According to AM05, a neutral S(C) center (next to 3 Hf and 3 Zr) in Hf3ZrC2S2 (P3m1) (32-atom supercell) has an electronic density of states near the Fermi level (within about 0.4 eV) of 0.282 states/eV per atom.
At the BEEF-vdW level, a neutral Ir-on-Pt antisite in IrPt3 (Pm-3m) (32-atom cell) shows an electronic density of states near the Fermi level (within about 0.4 eV) of 1.426 states/eV per atom.
At the SCAN+rVV10 level, Ag substituting for Pt in Mo5RuPtAl (Pmm2) (1 in 4) shows an electronic density of states near the Fermi level (within about 0.4 eV) of 0.567 states/eV per atom.
According to BEEF-vdW, Fe6ZnGe (P4/mmm) has an electronic density of states near the Fermi level (within about 0.4 eV) of 0.631 states/eV per atom, a spin polarization near EF of -35.19 % and a highest spin moment of any atom of 2.468 Bohr magnetons.